Ga2AlN2P (P3m1) by vdW-DF-cx → formation energy -0.5 eV per atom
Ti₂MoZr₆N₃ (#12) by DFT (r2SCAN) → formation energy -1.0 eV per atom
SnMoS₄ (#160) by r2SCAN+rVV10 → formation energy -0.6 eV per atom
HgInAt₄ (#82) by hybrid DFT (HSE06) (remark: doubtful: it includes the strain energy of another functional's geometry) → formation energy -0.7 eV per atom
FeSi2 (Fm-3m) by DFT (PBEsol) → formation energy -0.4 eV per atom; vs experiment: FeSi2 (β-lebeauite, Cmce): formation enthalpy = -19.4 kcal/mol (298 K)
Ta₂W₄Mo (#166) by DFT (r2SCAN) → formation energy -0.1 eV per atom
ScZr₂Zn (#119) by DFT (PBEsol) → formation energy -0.1 eV per atom
Sb₂Al₂PAs₃ (#160) by r2SCAN+D3(BJ)+SOC (remark: doubtful: it includes the strain energy of another functional's geometry) → formation energy -0.1 eV per atom
ordered MgTe₀.₂₅S₀.₇₅ (#215) by DFT (r2SCAN) → formation energy -1.5 eV per atom
Al₅AgS₈ (#216) by DFT (PBEsol) → formation energy -1.0 eV per atom
Cd₃PbSe₄ (#47) by DFT (PBEsol) → formation energy -0.5 eV per atom
TaPt2Se5Te (Cm) by r2SCAN+D3(BJ) → formation energy -0.5 eV per atom
Hf₂ZrN₂ (#166) by r2SCAN+rVV10 → formation energy -1.7 eV per atom
BaHOCl (#186) by MACE-MPA-0 (machine-learned potential) → formation energy -2.3 eV per atom; vs experiment: BaCl2Ba(OH)2 (phase not stated): formation enthalpy = -1824.4 kJ/mol (298 K)
AsFCl₂ (#8) by DFT-LDA (remark: doubtful: it relaxed to a cell whose proportions differ from the given one's by over 8%) → formation energy -1.3 eV per atom
Sn₃Ge₂Si₇ (#8) by PET-OMat-S (machine-learned potential) → formation energy 0.1 eV per atom
Sn₂Si₂CGe₃ (#8) by LAK (remark: doubtful: it includes the strain energy of another functional's geometry) → formation energy 0.3 eV per atom
Pb₄CdS₅ (#166) by DFT (r2SCAN) → formation energy -0.7 eV per atom
In₃Al₄SbAs₆ (#8) by N12 → formation energy -0.2 eV per atom
Sr₂P₂O₂S₃ (#12) by optB86b-vdW (remark: doubtful: it includes the strain energy of another functional's geometry) → formation energy -1.7 eV per atom
Ag2P2O7 (C2/m) by PBEsol+D3(BJ) (remark: doubtful: it includes the strain energy of another functional's geometry) → formation energy -1.5 eV per atom
BaLa₂Zn₃ (#123) by DFT (PBEsol) → formation energy -0.2 eV per atom
YP₂ (#191) by MACE-MPA-0 (machine-learned potential) → formation energy -0.7 eV per atom
Ga3PAsBi (Imm2) by DFT (PBEsol) → formation energy -0.1 eV per atom
YScSb₂ (#166) by PET-OMAD-S (machine-learned potential) → formation energy -1.1 eV per atom
Cs₃RbBr₃I (#38) by WC (remark: doubtful: it includes the strain energy of another functional's geometry) → formation energy -1.8 eV per atom
LaSc₂Si₃ (#123) by hybrid DFT (HSE06) → formation energy -0.5 eV per atom
Y₂BiSbSe₆ (#6) by DFT (r2SCAN) → formation energy -1.2 eV per atom
LaCu₂Pt₃ (#65) by hybrid DFT (HSE06) → formation energy -0.7 eV per atom
Cu₂InAlS₄ (#82) by hybrid DFT (HSE06) → formation energy -0.8 eV per atom
Rb₃SeO₄H (#215) by DFT-LDA → formation energy -1.2 eV per atom
Co6In2CN (Fm-3m) by DFT (r2SCAN) → formation energy 0.0 eV per atom